- AgBiS (space group No. 62), (010) slab, slab thickness = 4.4 Å: PBE mean distance to the nearest neighbour 2.458 Å, distance between the film's outermost nuclei 3.209 Å, shortest distance between two atoms 2.371 Å
- Ga4Sb3Bi (space group No. 25): PBEsol shear modulus (Hill average) 25.74 GPa, Young's modulus (Hill average) 65.73 GPa, Poisson's ratio (Hill average) 0.277, longitudinal speed of sound in a polycrystal 3.716 km/s, transverse speed of sound in a polycrystal 2.065 km/s, elastic Debye temperature 222.0 K